## cubic Cu [Fm-3m], Co-Cl complex formed by replacing two Cu atoms with one Co and one Cl, 108-site supercell, 2.37 Å apart, on lattice sites 2.53 Å apart, sharing 4 host neighbours
r²SCAN results
remark: this method missed its lab check on indium's pairs in Cu and Ag; a lower filling of the d orbitals may be missing
binding energy (positive if they attract): 0.023 eV

## Mo [Im-3m], Ru-S pair (Ru on Mo's site and S on Mo's site), 108-site supercell, 3.27 Å apart, on lattice sites 3.15 Å apart, sharing 4 host neighbours
PBEsol on rescaled r²SCAN geometries results
remark: the same calculation in r2SCAN missed its lab check on indium's pairs in Cu and Ag
binding energy (positive if they attract): 0.338 eV

## hexagonal Ru [P63/mmc], B-N interstitial pair, 96-site supercell, 3.53 Å apart, sharing 1 host neighbour, B beside 6 Ru, N beside 6 Ru
r²SCAN results
remark: not checked against measurements; may not be converged with the cell's size
binding energy (positive if they attract): -0.082 eV

## orthorhombic NiSi [Pnma], F-O pair (F off-centre on a vacant Si site and O off-centre on a vacant Ni site), MnP type structure, 96-site supercell, 2.45 Å apart, on lattice sites 2.31 Å apart, sharing no host neighbours, F beside 3 Ni, O beside 2 Si
PBEsol on rescaled r²SCAN geometries results
remark: not checked against measurements; may include binding to the vacancies beside the guests; the interaction reaches far, so further shells and periodic images may matter
binding energy (positive if they attract): 0.586 eV